Within revTPSS, Hf$_{4}$AgZnAl$_{2}$Ga$_{4}$ (space group P$\bar{1}$) (remark: doubtful: it includes the strain energy of another functional's geometry) is found to have a ΔH$_{f}$ of -0.45 eV per atom.
ordered Si$_{0.5}$Sn$_{0.5}$ (space group Ama2) was studied in PBEsol, where its ΔH$_{f}$ equals 0.17 eV per atom.
Within LDA, KYF$_{4}$ (space group R$\bar{3}$m) is found to have a ΔH$_{f}$ of -3.94 eV per atom.
Within r²SCAN, Cu$_{3}$AgO$_{2}$ (space group R$\bar{3}$m) is found to have a ΔH$_{f}$ of -0.44 eV per atom.
A 2D sheet of TaPt$_{3}$S$_{8}$ was studied in PBEsol (remark: doubtful: it includes the strain energy of another functional's geometry), where its ΔH$_{f}$ equals -0.48 eV per atom.
NbWMo$_{2}$S$_{8}$ (space group Pmm2) was studied in PBE+D3(BJ), where its ΔH$_{f}$ equals -1.03 eV per atom.
Within LDA, TiO$_{2}$ (space group P6$_{3}$/mmc) is found to have a ΔH$_{f}$ of -3.17 eV per atom. Experiment gives TiO2 (rutile, P42/mnm) a formation enthalpy of -912 kJ/mol (298 K).
Within PET-MAD-S 1.6+D3(BJ) (machine-learned potential), ordered Rb$_{0.75}$Na$_{0.25}$H (space group Pm$\bar{3}$m) is found to have a ΔH$_{f}$ of -0.21 eV per atom.